With HSE06 on r2SCAN geometries, we obtain for an O atom (bonded to 1 In and 2 Ga; to 2 In and 2 Ga without the defect; 3.19 Å from the defect) at an O vacancy (charge +2; the missing O was bonded to 3 In; nearest metals In at 2.2 Å, In at 2.4 Å, In at 2.7 Å, Ga at 2.8 Å and Zn at 3.3 Å) in amorphous In-Ga-Zn oxide (In:Ga:Zn = 2:3:1) (remark: such values missed their lab check; a learned potential made the glass) a C_Q (e²qQ/h) of ¹⁷O of 4.86 MHz.